Calculated properties

We ran r2SCAN+rVV10 on the band of the antisymmetric Si-O stretch of O bonded to two Si (the higher in wavenumber of 2 such; one mode per cell) at the reacting site after the step O-H* + O-SiMe2(NMe2)* → (O)2SiMe2* + HNMe2 (earlier: SiMe2(NMe2)2 binds at O-H and loses NMe2 as HNMe2) on amorphous SiO2 surface with 4.1 OH groups per nm² (1.5 nm² cell) (remark: one small patch, and a learned potential made the glass; the product may have lower forms) and found that its mean length of the stretching bonds is 1.633 Å, its Cartesian force constant between the bond's two atoms (along the bond) is 24.4 eV/Å² and its share of the named motion in the band is 62 %.
We ran rev-vdW-DF2 on the band of the symmetric Si-C stretch of CH3 bonded to Si (mixed with the symmetric Si-O stretch of O bonded to two Si; rock of CH3 bonded to Si; one mode per cell) at the reacting site after the step O-H* + SiMe3(NMe2) → O-SiMe3* + HNMe2 on Si(100)-2×1 saturated with one OH and one H per dimer (OH groups aligned on one side of the row) (1.2 nm² cell) (remark: the product may have lower forms) and found that its mean length of the stretching bonds is 1.872 Å.